When K4Pt5In3 (space group Amm2) is calculated with DFT (r2SCAN), the magnetic moment per atom is 0.0 μ_B/atom.
We ran r2SCAN+D3 on BiSbTeSe2 (space group R3m) and found that its magnetic moment per atom is 0.0 μ_B/atom.
We ran DFT (r2SCAN) on CaRu₄Zn₂Ge₂ (calcium ruthenium zinc germanide) (space group #139) and found that its magnetic moment per atom is 0.4 μ_B/atom.
When the Y-Pt-In compound YPt₂In (space group #194) is calculated with DFT (r2SCAN), the magnetic moment per atom is 0.0 μ_B/atom.
We ran DFT (r2SCAN) on LiBeH2 (space group P4/mmm) and found that its magnetic moment per atom is 0.0 μ_B/atom.
When HfNiB₄ (hafnium nickel boride) (space group #65) is calculated with DFT (r2SCAN), the magnetic moment per atom is 0.0 μ_B/atom.
We ran r2SCAN+rVV10 on CaNdAlO4 (space group P4/nmm) (remark: 4f moments left out) and found that its magnetic moment per atom is 0.0 μ_B/atom.
When SrO₂ (strontium oxide) (space group #139) is calculated with DFT (r2SCAN), the magnetic moment per atom is 0.0 μ_B/atom.
We ran DFT (r2SCAN) on the Y-Nb-Pd-Sn compound YNbPd₂Sn₂ (space group #122) and found that its magnetic moment per atom is 0.0 μ_B/atom.
When GdPtSi₂ (gadolinium platinum silicide) (space group #71) is calculated with DFT (r2SCAN), the magnetic moment per atom is 0.0 μ_B/atom.
When TlMnCrSe₃ (thallium manganese chromium selenide) (space group #63) is calculated with DFT (r2SCAN), the magnetic moment per atom is 0.0 μ_B/atom.
We ran HSEsol on BaLi₂GeS₄ (space group #121) and found that its magnetic moment per atom is 0.0 μ_B/atom.
We ran r2SCAN+rVV10 on ordered Cs₀.₅Na₀.₅InTe₂ (space group #125) and found that its magnetic moment per atom is 0.0 μ_B/atom.
We ran r2SCAN+rVV10 on NaCuBr4 (space group P-1) and found that its magnetic moment per atom is 0.0 μ_B/atom.
When Sc₂CuAuSi₂ (scandium copper gold silicide) (space group #156) is calculated with DFT (r2SCAN), the magnetic moment per atom is 0.0 μ_B/atom.
We ran r2SCAN+rVV10 on La₅Ge₃ (lanthanum germanide) (space group #12) and found that its magnetic moment per atom is 0.0 μ_B/atom.